DFT results

A substitutional sulfur impurity at the nitrogen site in Al$_{3}$Zr$_{5}$N (P6$_{3}$/mcm, no. 193) (1-in-4 replacement) was studied in HSE06, where its density of states within about 0.4 eV of the Fermi level equals 0.487 states/eV per atom.
Pb substituting for Bi in Sr4BiP2 (I-42d) (1 in 4) was studied in rev-vdW-DF2, where its density of states within about 0.4 eV of the Fermi level equals 0.645 states/eV per atom.
Within r2SCAN, a neutral Al vacancy (4-fold site) in Sr2Zn4InAl3 (P-4m2) (30-atom cell) is found to have a density of states within about 0.4 eV of the Fermi level of 0.407 states/eV per atom.
Within r2SCAN+D3(BJ)-ATM+SOC, a substitutional thallium impurity at the aluminum site in AlW$_{2}$V$_{3}$ (P4/mmm, no. 123) (1-in-4 replacement) (remark: doubtful: the average over energy may be far from the value at the Fermi level itself, and can even change the other way) is found to have a density of states within about 0.4 eV of the Fermi level of 0.785 states/eV per atom.